RPBE on rescaled r2SCAN geometries run on PdSi (palladium monosilicide) (Pnma), substrate-free layer, 0.86 nm thick, parallel to the (010) plane, 5-layer slab at 300 K, current in the [001] direction (remark: not checked against measurements) finished: ballistic conductance per width (Fermi level shifted by -0.2 eV) = 3.71 G₀/nm, ballistic conductance per width (Fermi level shifted by -0.1 eV) = 3.90 G₀/nm, ballistic conductance per width (Fermi level shifted by +0.1 eV) = 4.15 G₀/nm, ballistic conductance per width (Fermi level shifted by +0.2 eV) = 3.63 G₀/nm
HSE06 on r2SCAN geometries run on amorphous In-Ga-Zn-O (In:Ga:Zn = 3:2:1), In atom (neighbours O at 2.10, 2.12, 2.14, 2.15 and 2.18 Å; nearest metal Zn at 3.10 Å; 4.58 Å from the defect) at an O vacancy with one H 3.3 Å away (charge 0; as H on metal; the missing O was bonded to 1 Ga and 3 Zn; the metals nearest to the vacant site are Ga at 1.7 Å, In at 1.9 Å, Zn at 2.2 Å, Ga at 3.3 Å and In at 3.8 Å) (remark: a learned potential made the glass; this form is never the stable one in HSE06) finished: net s spin on the atom (in its PAW sphere) = 0.003 electrons, net p spin on the atom (in its PAW sphere) = 0.002 electrons, net d spin on the atom (in its PAW sphere) = 0.001 electrons
transition-state theory on ωB97M-V//r2SCAN+rVV10 run on hydroxylated anatase-phase TiO2 (001), terminal OH site density 4.7 per nm², reaction OH* + N2H4 → NHNH2* + H2O (surface group's replacement), in-plane supercell area 1.28 nm² (remark: not checked against measurements; a barrierless path may exist; the products lie above the transition state) finished: log10 of the rate constant of crossing the barrier in s⁻¹ (from the adsorbed state, 300 °C) = 6.5, log10 of the rate constant of crossing the barrier in s⁻¹ (from the adsorbed state, 400 °C) = 7.5
rev-vdW-DF2 run on (101) surface of α-cristobalite SiO2 with 4.9 Q³ silanols/nm², band of the Mo-O stretch of O bonded to Mo (one mode per cell) at the reacting site before the step O-MoOCl3* + H2O → O-MoOCl2(OH)* + HCl (earlier: MoOCl4 binds at O-H and loses Cl as HCl), 1.6 nm² per periodic cell (remark: such values missed their lab check in r2SCAN+rVV10) finished: harmonic wavenumber = 1019 cm-1